hybrid DFT (HSE06) predicts that L12 ScRh3 (at the r2SCAN equilibrium geometry) has a ρλ at constant λ of 7.83 ×10⁻¹⁶ Ω m².

LAK predicts that Y2Ni2In in #127 (at the r2SCAN equilibrium geometry) has a (ρ₀λ)_a, constant mean free path of 17.9 ×10⁻¹⁶ Ω m², a ρ₀λ product along c (constant mean free path approximation) of 12.5 ×10⁻¹⁶ Ω m² and a product of bulk resistivity and electron mean free path ρ0λ (constant λ, conductivity averaged over directions) of 15.7 ×10⁻¹⁶ Ω m².

hybrid DFT (HSE06) gives LuZn3 in #62 (r2SCAN-relaxed structure, b < a < c) a (ρ₀λ)_a, constant mean free path of 15.2 ×10⁻¹⁶ Ω m², a ρ₀λ product along b (constant mean free path approximation) of 12.8 ×10⁻¹⁶ Ω m², a ρ₀λ product along c (constant mean free path approximation) of 25.2 ×10⁻¹⁶ Ω m² and a product of bulk resistivity and electron mean free path ρ0λ (constant λ, conductivity averaged over directions) of 16.4 ×10⁻¹⁶ Ω m².

LAK predicts that ZrCo3B2 in P6/mmm (r2SCAN structure) (remark: the lattice has imaginary phonons at 295 K in one or more functionals) has a (ρ₀λ)_a, constant mean free path of 23.9 ×10⁻¹⁶ Ω m², a ρ₀λ product along c (constant mean free path approximation) of 5.53 ×10⁻¹⁶ Ω m² and a product of bulk resistivity and electron mean free path ρ0λ (constant λ, conductivity averaged over directions) of 11.3 ×10⁻¹⁶ Ω m².